| Formula | Case | Theory | Remark | Result |
|---|---|---|---|---|
| Ta segregant at the coincidence interface between Mo(110) and β-Si3N4(0001) | solute coverage 1 atom per 1.05 nm², 15:2 coincidence cell, 19.5° rotation, Si3N4 strained 3.6% and 1.5% | RPBE | the same calculation in r2SCAN missed its lab check; an idealized interface, with no sites tried inside the Si3N4; the fracture surfaces are metastable; the parted face has a broken bond, near which the guest sits; includes a transfer of charge that parted faces wouldn't have | effect of solute on work of separation, per solute atom, Rice-Wang (positive = cohesion-enhancing, negative = embrittling), Si3N4-side fracture surface carrying the solute -0.28 eV |
| magnesium segregated at the Mo(110)∥N-terminated wz-AlN(000-1) coincidence interface | solute coverage 1 atom per 0.84 nm², 6:5 coincidence cell, 19.5° rotation, AlN strained 1.4% and -0.6% | RPBE | the same calculation in r2SCAN missed its lab check; an idealized interface, with no sites tried inside the AlN; includes a transfer of charge that parted faces wouldn't have | effect of solute on work of separation, per solute atom, Rice-Wang (positive = cohesion-enhancing, negative = embrittling), AlN-side fracture surface carrying the solute -3.29 eV |
| Mo segregant at the Al-terminated Ir(111)/α-Al2O3(0001) coincidence interface | solute coverage 1 atom per 0.77 nm², 3:1 coincidence cell, 30° rotation, Al2O3 strained -1.1% and -1.1% | r²SCAN | this method missed its lab check; an idealized interface, with no sites tried inside the Al2O3; the cell's two interfaces act on each other across the thin layer | Rice-Wang change in work of separation per solute atom, solute on the Ir fracture surface (negative if embrittling) 0.04 eV; ΔW_sep per unit area, solute staying with the Ir slab on separation 0.01 J/m2 |
| Co substituting for Al at the NiAl(110)/Ta-terminated WC-type TaN(0001) coincidence interface | solute coverage 1 atom per 1.51 nm², 13:20 coincidence cell, 16.1° rotation, TaN strained 1.5% and -0.6% | RPBE | the same calculation in r2SCAN missed its lab check; an idealized interface, with no sites tried inside the TaN; the conductor would break within itself first | effect of solute on work of separation, per solute atom, Rice-Wang (positive = cohesion-enhancing, negative = embrittling), TaN-side fracture surface carrying the solute 1.44 eV |